Compound; Symmetry; Case; Functional; Remark; Mean electron mass [electron masses]
Pb2HfTiO6; Amm2; -; PBE; doubtful; 1.14
SnPbO2; Cmc21; -; MS2; doubtful; 0.26
Ba2ZrTiO6; P4mm; -; PBEsol; -; 0.61
HfSn3O8; Pmmm; under an applied pressure of 4.5 GPa; PBE; -; 0.20